Computed values

Calculations on the loss of one H atom from adsorbed SiH2F2 to the Rh(111) surface, leaving SiHF2* and H* with harmonic transition-state theory on optB88-vdW//rev-vdW-DF2 (remark: the same calculation in rev-vdW-DF2 missed its lab check on barriers; it probably has a faster way to split; no saddle was found on the path; a reactant or product has no intact minimum) yield a log10 of the backward rate constant in s⁻¹ (300 °C, per site at unit coverages) of 2.4. Calculations on the bond-breaking step that turns adsorbed AlClI2 into adsorbed AlI2 plus chlorine adatom on Al/Co-terminated CoAl(110) with harmonic transition-state theory on r2SCAN+rVV10//rev-vdW-DF2 (remark: the same calculation in rev-vdW-DF2 missed its lab check on barriers; a bond is so stretched that an adsorbate may be little more than its pieces; the slab's lower magnetic state isn't used) yield a log10 of the backward rate constant in s⁻¹ (300 °C, per site at unit coverages) of 4.4. Calculations on dissociation of adsorbed COH into adsorbed OH and adsorbed C on the Si-terminated (112) surface of tetragonal MoSi2 with harmonic transition-state theory on optB88-vdW//rev-vdW-DF2 (remark: the same calculation in rev-vdW-DF2 missed its lab check on barriers; the surface itself rearranges) yield a log10 of the backward rate constant in s⁻¹ (300 °C, per site at unit coverages) of -5.4. Calculations on the surface reaction SiH4(ad) → SiH3(ad) + H(ad) on the Si termination of C54-TiSi2(111) in the presence of 7.3 preadsorbed Cl atoms per nm² (1.36 nm² cell) with harmonic transition-state theory on rev-vdW-DF2 (remark: this method missed its lab check on clean surfaces' barriers; the surface itself rearranges; the layer rearranges into a lower form than its reference; an adsorbed state may be short-lived; the layer has a lower arrangement that the search missed; counts from the reactant's rearranged layer; the top may be too high, as its layer is in a higher form than the reactant's; may include a further rebuilding of the surface) yield a log10 of the backward rate constant in s⁻¹ (300 °C, per site at unit coverages) of 3.3. With harmonic transition-state theory on RPBE//rev-vdW-DF2, we obtain for the reaction SiF2I* → SiF2* + I* on Si-terminated TaSi2(10-12) (remark: the surface itself rearranges) a log10 of the backward rate constant in s⁻¹ (300 °C, per site at unit coverages) of 10.2. With harmonic transition-state theory on optB88-vdW//rev-vdW-DF2, we obtain for scission of surface-bound Mo(C6H6)(CO) into surface-bound Mo(C6H6) and CO on Mo(110) (remark: the same calculation in rev-vdW-DF2 missed its lab check on barriers; an earlier saddle may be higher) a log10 of the backward rate constant in s⁻¹ (300 °C, per site at unit coverages) of 12.2. With harmonic transition-state theory on rev-vdW-DF2, we obtain for the reaction Mo(HF)(NH)* → Mo(NH)* + HF* on Mo/N-terminated β-Mo2N(001) (remark: this method missed its lab check on barriers; the program warned about an electronic state) a log10 of the backward rate constant in s⁻¹ (300 °C, per site at unit coverages) of 11.0. Calculations on amidinate ligand loss Al(Me-amd)Cl2* → AlCl2* + Me-amd* on mixed Al/Rh-terminated RhAl(110) (Me-amd: N,N'-dimethylacetamidinate) with harmonic transition-state theory on RPBE//rev-vdW-DF2 (remark: a lower minimum than the products' lies just after the saddle) yield a log10 of the backward rate constant in s⁻¹ (300 °C, per site at unit coverages) of 10.4. Calculations on the reaction O2* → 2 O* on N-terminated ε-TaN(10-11) with harmonic transition-state theory on optB88-vdW//rev-vdW-DF2 (remark: the same calculation in rev-vdW-DF2 missed its lab check on barriers; probably too high; it probably has a faster way to split; no saddle, as the path falls straight to the products; a reactant or product has no intact minimum) yield a log10 of the backward rate constant in s⁻¹ (300 °C, per site at unit coverages) of -26.1. With harmonic transition-state theory on optB88-vdW//rev-vdW-DF2, we obtain for SiHI3* → SiHI2* + I* on the Si-terminated NbSi2(10-12) surface (remark: the same calculation in rev-vdW-DF2 missed its lab check on barriers; the barrier may be too low, as DFT didn't follow the whole path) a log10 of the backward rate constant in s⁻¹ (300 °C, per site at unit coverages) of 6.1 and a log10 of the reaction probability per collision from the gas (300 °C) of 0.0. With harmonic transition-state theory on RPBE//rev-vdW-DF2, we obtain for TiBr4* + H* → TiBr3* + HBr* on γ-TiAl(110) (Al termination) (remark: may include the slab's own magnetism; only an estimate, as no saddle converged) a log10 of the backward rate constant in s⁻¹ (300 °C, per site at unit coverages) of 11.0. With harmonic transition-state theory on RPBE//rev-vdW-DF2, we obtain for the loss of one H atom from adsorbed CH3C(C)C(CH)CH2 to the Ru(10-15) surface, leaving CH3C(C)C(C)CH2* and H* a log10 of the backward rate constant in s⁻¹ (300 °C, per site at unit coverages) of 5.4. Calculations on C2H2* dissociation to CHC* and H* on the Al/Ni-terminated NiAl(110) surface at a preadsorbed Al coverage of 12.8 nm⁻² (0.94 nm² cell) with harmonic transition-state theory on RPBE//rev-vdW-DF2 (remark: an adsorbed state may be short-lived; the barrier may be too high, as the path starts above the reactants' lowest state) yield a log10 of the backward rate constant in s⁻¹ (300 °C, per site at unit coverages) of 8.2. With harmonic transition-state theory on r2SCAN+rVV10//rev-vdW-DF2, we obtain for the reaction IrCp(CO)2* → Ir(cyclo[CCHCHCHCH])(CO)2* + H* on Ir(211) (remark: the same calculation in rev-vdW-DF2 missed its lab check on barriers; it probably has a faster way to split) a log10 of the backward rate constant in s⁻¹ (300 °C, per site at unit coverages) of -0.5 and a log10 of the reaction probability per collision from the gas (300 °C) of 0.0. With harmonic transition-state theory on r2SCAN+rVV10//rev-vdW-DF2, we obtain for the reaction SiH3CH2CHCH2(a) → SiH2CH2CHCH2(a) + H(a) on IrSi(011), Si termination, b < a < c axis convention (remark: the same calculation in rev-vdW-DF2 missed its lab check on barriers; it probably has a faster way to split) a log10 of the backward rate constant in s⁻¹ (300 °C, per site at unit coverages) of -6.0 and a log10 of the reaction probability per collision from the gas (300 °C) of 0.0. Calculations on the reaction CH3CHCHC* → CH3CCHC* + H* on Al-terminated θ-CuAl2(001) with harmonic transition-state theory on optB88-vdW//rev-vdW-DF2 (remark: the same calculation in rev-vdW-DF2 missed its lab check on barriers; the surface itself rearranges) yield a log10 of the backward rate constant in s⁻¹ (300 °C, per site at unit coverages) of 4.8.